First-principles data

| Compound | Symmetry | System | Functional | Energy change on fluorine adsorption using the HSE06 hybrid functional with Grimme's D4 dispersion [eV] |
|---|---|---|---|---|
| gahnite (zinc aluminate) | - | (100) face | the study of adsorption in HSE06+D4 (starting from r2SCAN's structures) | 1.249 |
| Ba3Y2O6 (101) | I4/mmm | - | the study of adsorption in HSE06+D4 (starting from r2SCAN's structures) | 0.363 |
| SrSc2O4 | Cmcm | (130) surface | the study of adsorption in HSE06+D4 (starting from r2SCAN's structures) | 0.666 |
| Ba3AlO5 (101) | I4/mcm | - | the study of adsorption in HSE06+D4 (starting from r2SCAN's structures) | -0.131 |
| Ruddlesden-Popper SrLa2Al2O7 | I4/mmm | (100) surface | the study of adsorption in HSE06+D4 (starting from r2SCAN's structures) | 0.547 |
| BST 50/50 (100) | I4mm | - | the study of adsorption in HSE06+D4 (starting from r2SCAN's structures) | 0.462 |
| Sr2Ga2O5 (100) | Pbca | - | the study of adsorption in HSE06+D4 (starting from r2SCAN's structures) | 0.489 |
| SrCa5O6 | C2/m | (131) surface | the study of adsorption in HSE06+D4 (starting from r2SCAN's structures) | 1.057 |
| SrLa2O4 | Pnma | (001) surface | the study of adsorption in HSE06+D4 (starting from r2SCAN's structures) | 0.654 |
| magnesium zirconium trioxide (0001) | R-3 | slab: large | the study of adsorption in HSE06+D4 (starting from r2SCAN's structures) | 1.941 |
| Ba4Zr3O10 (001) | I4/mmm | slab: large | the study of adsorption in HSE06+D4 (starting from r2SCAN's structures) | 0.86 |
| AcAlO3 (211) | Pm-3m | - | the study of adsorption in HSE06+D4 (starting from r2SCAN's structures) | 0.213 |
| Sr3Hf2O7 (100) | Ccce | - | the study of adsorption in HSE06+D4 (starting from r2SCAN's structures) | 0.253 |